Calculated properties

We ran r2SCAN+rVV10 on Ge3As2Se3 [P4/mmm] and found that its total magnetic moment per atom is 0.00 μB/atom.

When CrFeCuO₃ [No. 147] is calculated with r2SCAN+U, the average volume per atom is 10.3 Å^3/atom.

When silicon diphosphate (SiP₂O₇) [No. 205] is calculated with r²SCAN, the B0 is 138 GPa.

We ran r2SCAN+rVV10 on ordered BeTe₀.₅Se₀.₅ [No. 122] and found that its D_calc is 4.75 g/cm3, its energy relative to competing phases is 27 meV/atom and its crystal binding energy relative to isolated atoms is 3.92 eV/atom.

We ran r2SCAN+U+rVV10 on Fe₁₂Si₂O₂₃H₂ [No. 5] and found that its theoretical minimum vertical gap between the valence and conduction bands is 2.26 eV.

When Mg5ZnTi4V2N12 [C2/m] (double counting: fixed, bands: r2scan, kelvin: 600) is calculated with r2SCAN+DMFT at 600 K with a fixed double counting, the minimum of the magnetic-ion character at the VBM and at the CBM (DMFT, 0 if gapless or if the gap is set by a wide band) is 0.00 %.

We ran r2SCAN+U on Al2RuVO6 [R32] and found that its formation enthalpy is -2.54 eV/atom.

Experiment gives AlAu (monoclinic B31, P21/m) a band gap of 0 eV (metallic, no gap). We ran r²SCAN on AlAu [No. 198] and found that its theoretical Eg is 0.00 eV.

When BaLa5Ir3 [P3m1] is calculated with r²SCAN (remark: the magnetic order is undecided), the maximum local moment m_max is 0.23 μ_B, the saturation magnetisation μ_0M_s is 0.01 T, the abs((N_↑ − N_↓)/(N_↑ + N_↓)) at EF is 6 % and the energy gain of the FM state over the most stable alternative spin configuration is 2 meV per magnetic atom.

We ran r2SCAN+U on IrV2O5 [P1] and found that its average volume per atom is 10.6 Å^3/atom.

We ran r²SCAN on CdHg₃Rb₃ [No. 12] and found that its formation enthalpy is -0.22 eV/atom.

When Ca₃O₂ [No. 59] is calculated with r²SCAN, the D_calc is 2.69 g/cm3, the energy relative to competing phases is 44 meV/atom, the crystal binding energy relative to isolated atoms is 4.92 eV/atom and the total density of states (TDOS) at EF is 0.18 per eV per atom.